Compound; Case; Theory; Remark; Combined contribution of all oxygen atoms to the net spin magnetisation [electrons]; Combined contribution of all zinc atoms to the net spin magnetisation [electrons]; Combined contribution of all zirconium atoms to the net spin magnetisation [electrons]
baddeleyite (ZrO2); substitutional Zn impurity at the Zr site (ZnZr), charge -1, spin 1/2, about C1 symmetry; PBEsol on HSE06 geometries; this charge is never the stable one; 1.01; 0.01; -0.03